hybrid DFT (HSE06) gives Fe$_2$In$_3$Y$_4$ [P2/m, no. 10] (remark: doubtful) a heat of formation of -0.37 eV atom⁻¹.

In the lab, CaH2 (orthorhombic, C29 type, Pnma) shows a formation enthalpy of -45.1 kcal/mol. hybrid DFT (HSE06) gives Ni2In-type calcium hydride [P6$_3$/mmc, no. 194] (started as P63/mmc) a heat of formation of -0.55 eV atom⁻¹.

MS2 gives CdHg$_2$S$_2$Se [Cmc2$_1$, no. 36] (remark: doubtful: it includes the strain energy of another functional's geometry) a heat of formation of -0.28 eV atom⁻¹.

mBEEF predicts that ordered Si$_{0.375}$Ge$_{0.625}$ [R3m, no. 160] (remark: doubtful: it includes the strain energy of another functional's geometry) has a heat of formation of 0.02 eV atom⁻¹.

DFT (r2SCAN) gives NV$_6$Zn$_2$ [P4/mmm, no. 123] a heat of formation of -0.37 eV atom⁻¹.

DFT (PBEsol) gives Sr2PtNiO6 [R-3] a heat of formation of -1.57 eV atom⁻¹.

DFT (PBEsol) predicts that Ge$_2$O$_6$SrZn [R-3, no. 148] has a heat of formation of -1.99 eV atom⁻¹.

PET-OMAD-S (machine-learned potential) predicts that Sc3Sb2Se [Immm] has a heat of formation of -1.24 eV atom⁻¹.

DFT-LDA predicts that Ag$_2$Ca$_3$Ga [P4/mmm, no. 123] (remark: doubtful: it includes the strain energy of another functional's geometry) has a heat of formation of -0.37 eV atom⁻¹.

DFT (PBEsol) predicts that AuPt$_5$ [P4/mmm, no. 123] has a heat of formation of 0.02 eV atom⁻¹.

PET-OMAD-S (machine-learned potential) gives Rb3KMg2Pb2 [Pm] a heat of formation of -0.13 eV atom⁻¹.

r2SCAN+D3(BJ) predicts that H2CdF4 [C2/m] (remark: doubtful) has a heat of formation of -2.01 eV atom⁻¹.

DFT (r2SCAN) predicts that Ag$_8$Bi$_2$Sb [C2/m, no. 12] has a heat of formation of 0.15 eV atom⁻¹.

PBEsol+D3(BJ) gives AsSnPS6 [R3] (remark: doubtful: it includes the strain energy of another functional's geometry) a heat of formation of -0.25 eV atom⁻¹.

RPA@r2SCAN gives Ni2Al [I4/mcm] a heat of formation of -0.15 eV atom⁻¹.

RPA@r2SCAN predicts that Ba$_2$IrN$_6$ [Fm-3m, no. 225] has a heat of formation of 1.19 eV atom⁻¹.

DFT (r2SCAN) gives Pb$_4$PdPtSr$_2$ [Amm2, no. 38] a heat of formation of -0.63 eV atom⁻¹.

vdW-DF2 predicts that Al$_4$Cu$_3$Ir [Cmmm, no. 65] (remark: doubtful: it includes the strain energy of another functional's geometry) has a heat of formation of -0.32 eV atom⁻¹.

LAK predicts that AlBa$_2$OSr [P4/mmm, no. 123] has a heat of formation of -1.21 eV atom⁻¹.

DFT (r2SCAN) gives BeMg$_2$Se$_4$Sn [C2/m, no. 12] a heat of formation of -0.79 eV atom⁻¹.

vdW-DF-cx predicts that ordered In$_{0.25}$Al$_{0.75}$Sb$_{0.25}$As$_{0.75}$ [P1, no. 1] (remark: doubtful: it includes the strain energy of another functional's geometry) has a heat of formation of -0.32 eV atom⁻¹.

DFT (r2SCAN) predicts that Cl$_2$Po [P4/mmm, no. 123] (started as Pmmm) has a heat of formation of -0.29 eV atom⁻¹.

DFT (r2SCAN) predicts that NNbSn$_3$ [Pm-3m, no. 221] has a heat of formation of 0.72 eV atom⁻¹.

BLYP gives Pd2Pt3Ni2 [I4mm] (remark: doubtful: it includes the strain energy of another functional's geometry) a heat of formation of 0.09 eV atom⁻¹.